First-principles data

At the HSE06 level, an Y atom occupying an Al lattice site in AlN (aluminium nitride) (charge +1, spin 1/2, about Cs symmetry, nucleus: Al with 4 N at 1.85 to 1.91 Å, 1.91 Å from the atom with the most spin, mean of 2 alike) shows a quadrupole coupling eQVzz/h of ²⁷Al of 7.86 MHz, a field-gradient asymmetry η of 0.65, a net spin on the atom (in its Voronoi cell) of -0.006 electrons, a net s spin on the atom (in its PAW sphere) of -0.003 electrons, a net p spin on the atom (in its PAW sphere) of -0.005 electrons and a net d spin on the atom (in its PAW sphere) of 0.003 electrons.
At the r2SCAN on HSE06 geometries level, Ta on Al's site in α-Al2O3 in R-3c (charge -3, spin 1/2, about C1 symmetry, nucleus: Al with 3 O at 1.83 to 1.93 Å, 2.54 Å from the atom with the most spin) (remark: this charge is never the stable one) shows a quadrupole coupling eQVzz/h of ²⁷Al of 10.5 MHz and a net spin on the atom (in its Voronoi cell) of -0.007 electrons.